Simulation summary

bare Ru(0001) vs. a-SiO$_{2}$ (4.1 OH/nm²), initial uptake of RuO4 after the inhibitor aniline (100 Pa; a full layer wherever it stays), at 10 Pa precursor / transition-state theory on rev-vdW-DF2//r2SCAN+rVV10 (no better than guessing on published processes) (remark: this method missed its lab check on sticking probabilities; first steps on ideal surfaces, not a film's selectivity; one patch of a glass that a learned potential made; the limits are for a further step that takes 1 s or no time; the slab has a lower form; this approach missed its lab check on selectivity; uptake on Ru(0001) may be too high) / lower limit of log_10[R$_{uptake}$(Ru(0001))/R$_{uptake}$(SiO$_{2}$)] at 150 °C 12.2 / lower limit of log_10[R$_{uptake}$(Ru(0001))/R$_{uptake}$(SiO$_{2}$)] at 250 °C 10.7 / lower limit of log_10[R$_{uptake}$(Ru(0001))/R$_{uptake}$(SiO$_{2}$)] at 350 °C 9.6 / upper limit of log10 of the uptake rate on Ru(0001) over that on SiO$_{2}$ at 150 °C 24.7 / upper limit of log10 of the uptake rate on Ru(0001) over that on SiO$_{2}$ at 250 °C 23.1 / upper limit of log10 of the uptake rate on Ru(0001) over that on SiO$_{2}$ at 350 °C 21.9